Computed values

compound	case	functional	remark	result
EtSH adsorbed on bare wurtzite ZnO(10-10)	coverage 0.75 per nm², intact	r2SCAN+rVV10	at best metastable, as a reacted form is lower in r2SCAN+rVV10	E_def,surf 0.23 eV; adsorbate preparation energy 0.04 eV; E_int between the deformed adsorbate and surface -1.52 eV; nonlocal vdW term of the adsorption energy -0.30 eV
MeOH adsorbate on a clean GaN(10-10) surface	coverage 1.01 per nm², intact	r2SCAN+rVV10	at best metastable, as a reacted form is lower in r2SCAN+rVV10	E_def,surf 0.08 eV; adsorbate preparation energy 0.04 eV; E_int between the deformed adsorbate and surface -1.36 eV; nonlocal vdW term of the adsorption energy -0.20 eV; ZPE change on adsorption 0.07 eV; highest harmonic wavenumber of the adsorbate 3649 cm⁻¹
TaI5 adsorbed on the bare (111) facet of Cu	coverage 1.14 per nm², intact	r2SCAN+rVV10	-	E_def,surf 0.10 eV; adsorbate preparation energy 2.29 eV; E_int between the deformed adsorbate and surface -6.30 eV; nonlocal vdW term of the adsorption energy -1.25 eV; ZPE change on adsorption 0.00 eV; highest harmonic wavenumber of the adsorbate 161 cm⁻¹
W(CO)6 adsorbed on fluorinated α-Al2O3(0001), with 15.3 bridging F per nm²	coverage 0.73 per nm², intact	r2SCAN+rVV10	-	E_def,surf 0.00 eV; adsorbate preparation energy 0.00 eV; E_int between the deformed adsorbate and surface -0.40 eV; nonlocal vdW term of the adsorption energy -0.30 eV